crystal; symmetry; case; theory; remark; result; measured
Cs2FCl; R-3m; -; HSE06+BSE; -; "binding energy of the lowest direct exciton 0.980 eV; energy of the lowest bright exciton 5.367 eV; refractive index at 589 nm with excitons 1.673"; -
As₅Nb₆P; P-62m; using the Mo₆As₅P cell parameters; PBEsol; -; lowest optical phonon at the zone centre (negative if imaginary) 137.2 cm⁻¹; -
BaMg₄Pb₂Si; P4/mmm; -; PET-MAD-S 1.6 (machine-learned potential); -; lowest optical phonon at the zone centre (negative if imaginary) 43.41 cm⁻¹; -
In₃S₆Sc₂Y; C2/m; -; r2SCAN; -; mean distance from the S site to its 6 nearest neighbours 2.909 Å; -
BeMgS₄Zn₂; P-42m; -; r2SCAN; -; "hole mass (harmonic mean over directions) 0.555 m_e; highest zone-centre vibration of the computed cell 482.4 cm⁻¹; energy of mixing from BeZn3S4 and BeMg3S4 in the P-43m structure 8.390 meV/atom"; -
BLaS₃; C2/m; -; PBEsol; -; volume 19 Å³/atom; -
CdHgMg₂S₃Se; Pm; -; HSE06; -; "density 4.456 g/cm³; mean distance to the nearest neighbour 2.498 Å; lattice constant a 6.740 Å; lattice constant b 4.149 Å; lattice constant c 7.152 Å; β of the conventional cell 90.12 °"; -
Pb3O4; Pbam; -; AK13; -; theoretical band gap 1.7 eV; Pb3O4 (red lead, P42/mbc): band gap 2.25 eV
Al₂As₄In₃Sb; R3m; -; PBEsol; -; lowest optical phonon at the zone centre (negative if imaginary) 26.98 cm⁻¹; -
CaS₂Y; P4/mmm; -; PBEsol; -; volume 21 Å³/atom; -
Ag₂GeMgTe₄; I-4; -; r2SCAN; -; lowest optical phonon at the zone centre (negative if imaginary) 26.42 cm⁻¹; -
La2LuNi2; Cmmm; -; HSE06; -; density of states within about 0.2 eV of the Fermi level 0.530 states/eV per atom; -
In₅La₂Rh₄Zn; Cmmm; -; HSE06; doubtful; density of states within about 0.4 eV of the Fermi level 0.494 states/eV per atom; -
tetracobalt nitride (Co₄N); Pm-3m; -2% uniaxial deformation along [111]; PBEsol; without LO-TO splitting; highest zone-center phonon frequency 658 cm-1; -
CaPbHf2O6; Imm2; +1% biaxial strain in the (100) plane; SevenNet-0 (machine-learned potential); -; "energy relative to the unstrained cell 2.555 meV/atom; mean in-plane stress, positive in tension 2.967 GPa"; -
AsMg₂PSe₆; R3; -; mBEEF; -; hole mass (harmonic mean over directions) 0.962 m_e; -
Hf₂KN₃; P-3m1; -; r2SCAN; without LO-TO splitting; highest zone-center phonon frequency 650 cm-1; -
TiS; P63/mmc; -3.6% uniaxial strain along [1-100]; WC; -; "density of states within about 0.2 eV of the Fermi level 0.523 states/eV per atom; mean Fermi velocity 2.760 10⁵ m/s"; -
CsRbTe; P4/nmm; (001) in-plane biaxial strain of +1.5%; PBEsol+D3(BJ)-ATM; -; static dielectric constant 6; -
Au₂BaGa₂Sc; P-3m1; -; HSE06; -; "elastic constant C33 106.1 GPa; elastic constant C44 18.88 GPa; Poisson's ratio (Hill average) 0.299; longitudinal speed of sound in a polycrystal 3.602 km/s; transverse speed of sound in a polycrystal 1.930 km/s; elastic Debye temperature 224.6 K"; -
Te; P3121; +0.5% uniaxial strain along [0001]; PBEsol+D3(BJ); doubtful: it relaxed to a cell whose proportions differ from the given one's by over 8%; lowest optical phonon at the zone centre (negative if imaginary) 77.40 cm⁻¹; -
AgAuNi₂; Fm-3m; -; r2SCAN; -; "density 12.66 g/cm³; mean distance to the nearest neighbour 2.620 Å; lattice constant a 6.051 Å; mean distance from the Ag site to its 8 nearest neighbours 2.620 Å"; -
BCo₃Zr; Pm-3m; -; LDA; without LO-TO splitting; highest zone-center phonon frequency 718 cm-1; -
digallium pentatelluride (Ga₂Te₅); I4/m; -; HSE06; -; volume 33 Å³/atom; -
MgPb2SnTeS3; Pm; -; optB86b-vdW; doubtful: it includes the strain energy of another functional's geometry; energy of mixing from MgPb2SnTe4 and MgPb2SnS4 in the P2/m structure 31.14 meV/atom; -
Mg3InGaO6; R3m; -; r2SCAN; without LO-TO splitting; highest zone-center phonon frequency 699 cm-1; -
Co₂Si₂Ti; I4/mmm; -; vdW-DF3-opt2; -; density of states within about 0.2 eV of the Fermi level 0.551 states/eV per atom; -
Br₄Cs₃Fr₂H; Cm; -; AM05; doubtful: it includes the strain energy of another functional's geometry; formation energy -1.4 eV/atom; -
Cs₂HgSe₄Sn; I-4; -; LDA; -; volume 33 Å³/atom; -
I8BrCl3; P1; -; r²SCAN+D3(BJ); -; theoretical smallest direct gap 1.682 eV; -
AlSnV₆; Amm2; -; PET-OMat-S (machine-learned potential); without LO-TO splitting; highest zone-center phonon frequency 350 cm-1; -
L10 NiFe; P4/mmm; -3% uniaxial strain along [100]; MACE-MPA-0 (machine-learned potential); -; "energy relative to the unstrained cell 9.115 meV/atom; uniaxial stress, positive in tension -8.906 GPa"; -